| compound | symmetry | case | theory | remark | result |
|---|---|---|---|---|---|
| clean bixbyite In2O3(111) | - | reaction InCl3* + NH3(g) → InCl3(NH3)* at a top In atom (originally bonded to 5 O), 1.78 nm² supercell | r2SCAN+rVV10 | not checked against measurements; a state may be metastable; the last uptake includes an O atom's return to its site | reaction energy of ligand uptake -1.03 eV |
| clean (10-10) surface of AlN | - | S atom (in SH; bonded to H, and to Al of the surface) of reacted H2S (split into SH (on Al) and H (on N)), coverage 1.08 × 10¹⁴ cm⁻² | PBEsol ΔSCF on r2SCAN+rVV10 geometries | its lab check passed, but had no case like this; other products may be lower | binding energy Eb of the sulfur 2p3/2 level with respect to the vacuum level of the surface without adsorbates (calibrated to one measured line) 166.76 eV |
| SiMe3(NHSiMe3) adsorbed on β-Si3N4(0001) with 6.0 OH and 6.0 NH per nm² | - | non-dissociative adsorption, θ = 0.67 nm⁻² | r2SCAN+rVV10 | the surface is metastable, as it has a lower form | sum of the net atomic Bader charges over the adsorbate 0.09 e; change in vacuum level on adsorption -0.78 eV |
| gaseous BMe2(SMe)⁺ | - | doublet, cation of: (methanethiolato)dimethylborane | ωB97X-D3(BJ) | - | B partial atomic charge (Hirshfeld) 0.23 e; Hirshfeld group charge of each methyl ligand 0.07 e; Hirshfeld charge on the methanethiolato ligand 0.63 e; net Hirshfeld spin population at the B site 0.03; sum of Hirshfeld atomic spin populations within each CH3 ligand 0.03; Hirshfeld spin population on the methanethiolato ligand 0.91 |
| an isolated pair of neutral O and Sr atoms | - | lowest electronic state found, head-on collision, by centre-of-mass energy | scalar-relativistic MP2 | not checked against measurements | r_min at 1 eV 1.430 Å; r_min at 3 eV 1.373 Å; r_min at 10 eV 1.241 Å; r_min at 30 eV 1.061 Å; r_min at 100 eV 0.845 Å; r_min at 300 eV 0.643 Å |
| bare Cu(111) slab | - | (cyclopentadienyl)tris(dimethylamido)hafnium adsorbed on a full inhibitor layer of iodoethane (bound by EtI → C2H5* + I*; 2.7 per nm²), surface cell area 1.48 nm² | transition-state theory on optB88-vdW//r2SCAN+rVV10 | not checked against measurements; with estimated vibrations | Arrhenius activation energy of molecular desorption at 250 °C 0.84 eV; decadic logarithm of the molecular desorption rate constant in s⁻¹ at 150 °C 9.1; decadic logarithm of the molecular desorption rate constant in s⁻¹ at 250 °C 11.0; decadic logarithm of the molecular desorption rate constant in s⁻¹ at 350 °C 12.3 |
| titanium monoaluminide (TiAl) | P4/mmm, No. 123 | one H atom captured by the Al monovacancy, hydrogen with 4 Ti in its first coordination shell | r2SCAN+rVV10 on rescaled r2SCAN geometries | not checked against measurements; run without spin, though r2SCAN would give the crystal moments | vacancy trapping energy of interstitial hydrogen neglecting zero-point energy (positive when trapping is favorable) 0.68 eV; H–vacancy binding energy (relative to interstitial H, positive for attraction, with r2SCAN ZPE correction) 0.68 eV |
| polar orthorhombic HfO2 containing Zr on 50% of the cation sites in a planar arrangement, adjacent cation planes normal to the a axis being filled in turn | - | Hf16Zr16O64 simulation cell under stress-free conditions, homogeneous 180° switching with the roles of the ferroelectric and spacer layers reversed | PBEsol | the same calculation in r2SCAN+rVV10 missed its lab check; another path to the same state is lower; real films switch at far lower fields | homogeneous-switching coercive field from the path's steepest slope, forward 16.9 MV/cm; intrinsic coercive field from max. dE/dP along the path, backward switching 17.0 MV/cm |
| wurtzite-type AlN doped with titanium on 4.17% of the cation sites and carbon on 4.17% of the anion sites | - | unstressed single-domain crystal, disorder represented by a single Al46Ti2C2N46 quasirandom cell | r²SCAN | not checked against measurements | piezoelectric constant e33 1.51 C/m2; piezoelectric constant e31 -0.56 C/m2; piezoelectric constant e15 -0.26 C/m2; thin-film piezoelectric stress constant e31,f (clamped) -1.00 C/m2 |
| isolated neutral Be–I atom pair | - | lowest-energy electronic solution found, head-on encounter, energy as ECM | scalar-relativistic LDA | not checked against measurements | r_min at 1000 eV 0.3775 Å; r_min at 3000 eV 0.2349 Å |
| slab of GaN(0001) passivated with NH2 on ¾ of its uppermost Ga atoms and NH3 on the remaining ¼, after one-for-one replacement of NH2 by F to a coverage of 8.6 F/nm² | - | 1.05 nm² supercell | r2SCAN+rVV10 | the polar slab has an unscreened field | E_VBM − E_vac for the upper half of the slab -7.29 eV; lowest empty level of the top half of the slab, measured from vacuum -3.76 eV |
| monoclinic HfO2 | P21/c | P on O's site, threefold O site, charge +5, P relaxed off the site, like an interstitial beside a vacancy, no free-carrier scattering, 1e20 defects/cm³, axes a < b < c | PBEsol (partly with r2SCAN force constants) + T-matrix and Boltzmann transport | the same calculation in r2SCAN missed its lab check on dopants that give free carriers; the defect's scattering is probably a little low; the host's anharmonic force constants fit less well than usual | κL along a at 300 K 8.69 W/mK; lattice thermal conductivity along the b axis at 300 K 9.65 W/mK; phonon thermal conductivity normal to the (001) plane at 300 K 7.71 W/mK |
| monoclinic gallium sesquioxide | - | complex formed by Al incorporated on the Ga sublattice and an interstitial H atom, charge +1, at a 6-fold site of Ga, Cs symmetry, atom: the defect's H, with 1 O as neighbours | r²SCAN | - | d(H···O) to the closest acceptor that O–H points towards 2.2 Å; R(O···O) to the nearest acceptor faced by the O–H group 2.97 Å; ∠O–H···O (nearest acceptor faced by O–H) 135 ° |
| a-InGaO (In:Ga = 1:1) | - | Ga atom (with a share of the trapped electrons; neighbours O at 1.89, 1.90 and 1.92 Å; nearest metal Ga at 2.50 Å; 1.72 Å from the defect) at an O vacancy (charge 0; the missing O was bonded to 3 Ga; nearest metals Ga at 1.5 Å, Ga at 1.7 Å, Ga at 2.5 Å, In at 3.0 Å and Ga at 3.3 Å) | r2SCAN ΔSCF | not checked against measurements; a learned potential made the glass | ΔBE(Ga 2p) relative to the Ga mean in the defect-free film -0.43 eV |
| zinc-blende SiGe | F-43m | Se on Si's site, an ordered alloy, in its lowest form at each charge | HSE06 | not checked against measurements | (0/+1) level relative to the valence band maximum 0.76 eV; pressure coefficient of ε(+1/0) − EV -1 meV/GPa; rate of change with pressure of EC − ET for the (+1/0) level -16 meV/GPa |
| amorphous InGaZnO_x (In/Ga/Zn molar ratio 10/1/1) | - | In atom (neighbours O at 2.08, 2.10, 2.13, 2.14 and 2.42 Å; nearest metal In at 3.16 Å; 3.72 Å from the defect) at interstitial H (charge +1; as a hydroxyl; nearest metals In at 2.6 Å, In at 2.6 Å, In at 3.0 Å, In at 3.1 Å and In at 3.2 Å) | r²SCAN | not checked against measurements; a learned potential made the glass; includes a lasting rearrangement of the glass; without the cell's charged background, about 0.2 eV higher per unit of positive charge; with the core hole its sign may differ | initial-state chemical shift of the In 1s binding energy from its mean in the defect-free film 0.67 eV; initial-state indium 1s core-electron binding energy minus that of the same atom without the defect 0.40 eV |
| hydroxylated (-111) surface of monoclinic ZrO2, with 4.5 bridging OH groups per nm² | - | reaction O-H* + Ru(tmm)(CO)3 → O-Ru(CO)3(tmm·H)* (Ru(tmm)(CO)3 = tricarbonyl(trimethylenemethane)ruthenium) at a full inhibitor layer of bis(dimethylamino)dimethylsilane (bound by SiMe2(NMe2)2 + H* → SiC4H12N* + C2H7N; 2.3 per nm²), less one molecule per cell,, 1.33 nm² periodic slab, gas held at 10 Pa | transition-state theory on HSE06-D3(BJ)//r2SCAN+rVV10 | not checked against measurements; the product can fall back, so it assumes a further step that takes 1 s; with estimated vibrations | log10 of net reaction events per site per second at 150 °C, disregarding competing reactions -10.4; log10 of net reaction events per site per second at 250 °C, disregarding competing reactions -11.0; log10 of net reaction events per site per second at 350 °C, disregarding competing reactions -11.4 |
| acetylacetonate detachment step on Al–Ir-terminated IrAl(110) (Al(CH3CH(CH2)CH3)2(acac)* → Al(CH3CH(CH2)CH3)2* + acac*) | - | acac: acetylacetonate | rev-vdW-DF2 | this method puts whole depositions too far uphill | ΔE_rxn (species adsorbed separately) 0.17 eV |
| α-quartz SiO2(0001) with 9.7 geminal silanols per nm² | - | ordered monolayer of the silanetriol C12H12O3Si (O-H* + R-Si(OH)3 → O-Si(OH)2R* + H2O, R = biphenyl-4-yl), 3.25 molecules per nm², 2 per cell | rev-vdW-DF2 | this kind of calculation missed its lab check; the silanes aren't cross-linked | film thickness from the topmost atom of the uncoated substrate to the topmost atom of the monolayer, ignoring hydrogen 8.5 Å |
| InAs:Sn (F-43m, N_Sn = 2.8×10²⁰ cm⁻³, 1.56% of In sites) | - | neutral dopants in a periodic supercell, undoped r2SCAN+rVV10 lattice parameters | r²SCAN | not checked against measurements | shift of the Fermi level relative to the conduction band edge due to spin-orbit coupling (rigid-band undoped host, same electron count) -0.001 eV |
| amorphous form of InGaZnO4 | - | O atom (bonded to 1 In, 1 Ga and 2 Zn; 2.98 Å from the defect) at interstitial H (charge -1; as H on metal; nearest metals Zn at 1.6 Å, In at 1.9 Å, Zn at 2.6 Å, Ga at 3.0 Å and In at 3.3 Å) | HSE06 on r2SCAN geometries | such values missed their lab check; a learned potential made the glass; usually not the lowest form at this charge | ¹⁷O C_Q 2.33 MHz |
| Si dangling bond back-bonded to three C atoms near the Al2O3/4H-SiC(0001) interface | - | 0.8 Å into the 4H-SiC from interface 1, the Si face, (0001), of 4H-SiC against Al2O3, total charge 0, reaction: Si• + H2O → Si-OH + H | HSE06 | one path at one site in one model; an end point may not be fully relaxed; the path dips below its end; not checked against measurements | final-state energy, EFS, with the bare neutral dangling bond and H2O in the gas phase as the energy zero -0.31 eV |
| gaseous ScF⁺ | - | doublet, cation of: scandium monofluoride | ωB97X-D3(BJ) | - | Sc partial atomic charge (Hirshfeld) 1.27 e; F partial atomic charge (Hirshfeld) -0.27 e; net Hirshfeld spin population at the Sc site 1.00; net Hirshfeld spin population at the F site 0.00 |
| amorphous InGaZnO_x (In/Ga/Zn molar ratio 1/3/2) | - | O atom (bonded to 2 Ga and 1 Zn; 3.47 Å from the defect) at an O vacancy holding two H (charge +2; as one H on metal and a hydroxyl; the missing O was bonded to 2 Ga and 1 Zn; nearest metals Ga at 1.7 Å, Zn at 1.9 Å, Ga at 2.5 Å, Ga at 3.1 Å and In at 3.5 Å) | HSE06 on r2SCAN geometries | such values missed their lab check; a learned potential made the glass | ¹⁷O C_Q 6.14 MHz |
| reaction RhCl(CO)2(g) → Rh(s) + 1/2 Cl2(g) + 2 CO(g) | - | - | ωB97M(2) with measured sublimation enthalpies | the same calculation in ωB97M-V missed its lab check | enthalpy of reaction at 298 K 0.73 eV |
| zinc-blende aluminum monophosphide | - | Ge incorporated on the P sublattice, defects of charge -1, ignoring scattering from mobile carriers | r2SCAN + T-matrix and Boltzmann transport | this method missed its lab check on dopants that give free carriers; the defect's scattering is probably a little low | κph (T = 300 K, n_def = 1 × 10¹⁷ cm⁻³) 106 W/mK; lattice thermal conductivity κL (300 K, 1e18 defects/cm³) 104 W/mK; lattice thermal conductivity κl (300 K, 1e19 defects/cm³) 93.6 W/mK; lattice thermal conductivity at 300 K for a defect concentration of 1 × 10²⁰ cm⁻³ 57.9 W/mK; phononic thermal conductivity at 300 K with 1 × 10²¹ defects per cubic centimetre 23.3 W/mK |
| gold interstitial in amorphous hydrogenated silicon, 10 at.% hydrogen | - | charge state +1, EF at midgap, averaged over the lowest-energy site of each cell | HSE06 on r2SCAN geometries | not checked against measurements; a learned potential made the glass; the glass settled further in some cells | E_sol (ref. free Au atom) -3.01 eV |
| amorphous indium gallium zinc oxide (In:Ga:Zn = 1:4:1 in atomic ratio) with interstitial hydrogen | - | - | HSE06 | a learned potential made the glass; not checked against measurements | σ over sites of the lowest single-hop barrier, proton hopping to another O, charge +1 0.25 eV |
| 2H-tungsten(IV) selenide | P63/mmc, No. 194 | Zr incorporated on the W sublattice | HSE06 | - | no-phonon line energy for electron trapping by the defect in charge state -1 0.77 eV; reorganization energy for electron capture by the q = -1 defect 0.02 eV; emission peak energy for radiative electron capture in charge state -1 0.75 eV; emission linewidth at 300 K for electron capture by the -1 charge state 0.07 eV |
| H⁺ fragment ion production via e⁻ + SnH2I → SnHI + H⁺ + 2e⁻ in the gas phase | - | - | PBE0-D3(BJ)//ωB97X-D3(BJ) | not checked against measurements | 0 K thermochemical limit for the reaction 15.24 eV |
| clean NiSi(010) slab (Miller indices referred to the Pnma cell with b shortest) | - | surface Ni atom (bonded to 4 Si, and to C and Mo of the adsorbate; 0.1 Å above the adsorbate-free surface's top heavy atom) beside intact adsorbed Mo(CO)6, coverage 0.89 × 10¹⁴ cm⁻² | r2SCAN+rVV10 | the thin slab distorts; the surface is metastable, as it has a lower form; at best metastable, as a reacted form is lower; a bond of the surface opens | Ni-Si bond length (min) 2.26 Å; longest Ni–Si bond 2.33 Å; surface–adsorbate Ni–C bond length 2.02 Å; surface–adsorbate Ni–Mo bond length 2.80 Å |
| bare Ru(0001) slab | - | reaction Ru(tmm)(CO)3 → Ru(tmm)(CO)2* + CO* (Ru(tmm)(CO)3 = tricarbonyl(trimethylenemethane)ruthenium) at a full inhibitor layer of butylphosphonic acid (bound by BuPO3H2 → PC4H10O3* + ½ H2; 5.7 per nm²), surface cell area 1.57 nm² | optB88-vdW//r2SCAN+rVV10 | not checked against measurements; a structure isn't fully relaxed; a surface atom is drawn up, over an unknown barrier; from a constrained structure, not a true saddle; other bonds change too; the reference layer relaxed to a lower form | transition-state energy relative to the separated reactants 4.96 eV; Ea from the adsorbed state 5.49 eV; change in transition-state energy on inhibition, inhibited minus uninhibited, most favourable site on each surface 8.11 eV |